{"compound": "reaction Ru(Me-amd)2(CO)2* → Ru(CH3NC(CH3)NCH2)(Me-amd)(CO)2* + H* on Ru(0001) precovered with 23.9 B per nm²", "system": "1.59 nm² cell, Me-amd: N,N'-dimethylacetamidinate", "method": "harmonic transition-state theory on optB88-vdW//rev-vdW-DF2", "remark": "the same calculation in rev-vdW-DF2 missed its lab check on clean surfaces' barriers; the surface itself rearranges; the saddle has no imaginary mode on a rigid slab; the search may have missed a lower arrangement of the layer; may be too fast, as any rise to the separated fragments isn't counted", "log10 of the forward rate constant in s⁻¹ (200 °C)": 3.4, "log10 of the forward rate constant in s⁻¹ (300 °C)": 4.9, "log10 of the forward rate constant in s⁻¹ (400 °C)": 5.9}